First-principles data

Crystal	Space group	Method	Mean atomic spin moment of chromium including its induced spin density [Bohr magnetons]
MgMn₃CrO₈	Cm, #8	r²SCAN+U	3